Formula; System; Theory; Remark; Zn 1s XPS binding energy shift (initial-state approximation) referenced to the mean of all Zn sites in the defect-free film [eV]; Zn 1s BE shift (initial state only, same atom, defective minus pristine) [eV]
a-In–Ga–Zn–O with cation ratio In:Ga:Zn = 4:1:1; "Zn atom (bonded to 4 O; 3.39 Å from the defect) at an O vacancy holding one H (charge +1; as H on metal; the missing O was bonded to 2 In, 1 Ga and 1 Zn; nearest metals In at 2.1 Å, Ga at 2.1 Å, In at 2.2 Å, Zn at 2.4 Å and Zn at 3.4 Å)"; r²SCAN; "not checked against measurements; a learned potential made the glass; without the cell's charged background, about 0.2 eV higher per unit of positive charge; with the core hole its sign may differ"; 0.20; -0.15